First-principles data

| Formula | Theory | Remark | WF_eff [eV] |
|---|---|---|---|
| crystalline NbScC₂ on Al₂O₃, with 7 O/nm² at the interface | DFT-r2SCAN | a learned potential made the glass; this method failed its lab check | 4.412 |
| crystalline Ag3Os on amorphous ZrO2 with 2 O/nm² between them | DFT-r2SCAN | a learned potential made the glass; this method failed its lab check | 4.734 |
| largely disordered Au₃Ba on ZrO₂, with 7 O/nm² at the interface | DFT-r2SCAN | a learned potential made the glass; this method failed its lab check | 5.566 |
| Ti₃Ni on Al₂O₃ | DFT-r2SCAN | a learned potential made the glass; this method failed a lab check: effective work function on HfO₂ | 3.650 |
| crystalline AlTi on ZrO₂, with 7 O/nm² at the interface | DFT-r2SCAN | a learned potential made the glass; this method failed its lab check | 3.642 |
| crystalline Cr₃Pt on Al₂O₃, with 7 O/nm² at the interface | DFT-r2SCAN | a learned potential made the glass; this method failed its lab check | 5.722 |
| crystalline Mo₃Ni on ZrO₂, with 2 O/nm² at the interface | DFT-r2SCAN | a learned potential made the glass; this method failed its lab check | 4.210 |
| largely disordered Nb₃Ba on ZrO₂ | DFT-r2SCAN | a learned potential made the glass; this method failed its lab check | 3.591 |
| crystalline YZrN₂ on HfO₂ | DFT-r2SCAN | a learned potential made the glass; this method failed its lab check | 3.321 |
| Ga₃Pt on Al₂O₃ | DFT-r2SCAN | a learned potential made the glass; this method failed a lab check: effective work function on HfO₂ | 3.895 |
| crystalline NbC on amorphous Al2O3 | DFT-r2SCAN | a learned potential made the glass; this method failed its lab check | 4.055 |
| BiNi on Al₂O₃ | DFT-r2SCAN | a learned potential made the glass; this method failed a lab check: effective work function on HfO₂ | 4.355 |